Calculated properties

Within HSEsol, Dy2ScInO [P4/mmm] is found to have a computed band gap Eg of 0.00 eV.
Li3AsSe3S [Cm] (keeping the Li3SbSe3S lattice) was studied in RS-DDH, where its computed band gap Eg equals 2.99 eV.
Sr2BN2Cl [R-3m] (keeping the Sr2BN2Br lattice) was studied in revTPSS, where its computed band gap Eg equals 2.49 eV.
Within LDA, BiF3 [Cmcm] is found to have a computed band gap Eg of 4.67 eV.
Within r2SCAN, GaAl2As3 [C2221] is found to have a computed band gap Eg of 1.80 eV.
Within HSE06, anatase TiO2 (under uniaxial strain of +1.5% in the [100] direction, other dimensions fixed) is found to have a computed band gap Eg of 3.59 eV. Experimentally, unstrained TiO2 (anatase, I41/amd) has a band gap of 3.2 eV (bulk).
Within HSE06, IrPdGeSi [Pmn21] is found to have a computed band gap Eg of 0.00 eV.
Within B1WC, hexagonal GeSb4Te7 [P-3m1] (uniaxial [11-20] strain of -0.75%) (remark: doubtful) is found to have a computed band gap Eg of 0.79 eV. When GeSb4Te7 (amorphous) is measured, the optical gap is 0.5 eV (film, optical transmission).
Within LDA, MgTiGa2 [P4/mmm] (keeping the MgZrGa2 lattice) is found to have a computed band gap Eg of 0.00 eV.
3R β-CuCNS was studied in PBEsol0, where its computed band gap Eg equals 4.09 eV. As measured, CuCNS (R3m) has an optical gap of 3.6 eV (β, p-type, absorption edge at 345 nm, diffuse reflectance).
Ti2NbIn [Cmmm] was studied in HISS, where its computed band gap Eg equals 0.00 eV.
α-PbO2-type GeO2 [Pbcn] (+0.75% (001) biaxial strain) was studied in HSEsol, where its computed band gap Eg equals 3.80 eV. In the lab, unstrained GeO2 (rutile, P42/mnm) shows a band gap of 4.6 eV.
Within GW (G0W0 from HSE06), B2AsSb [R3m] (keeping the B2PSb lattice) is found to have a computed band gap Eg of 1.24 eV.
Within mBJ, ordered Mg0.5Zn0.5S [P-4m2] ((001)-plane biaxial strain: +2%, cell clamped out of plane) is found to have a computed band gap Eg of 4.05 eV.
Ba2CuZn [R3m] (pressurized to 1.5 GPa) was studied in r2SCAN, where its computed band gap Eg equals 0.00 eV.
Within TPSS, VTi2Se4Te2 [C2/m] is found to have a computed band gap Eg of 0.00 eV.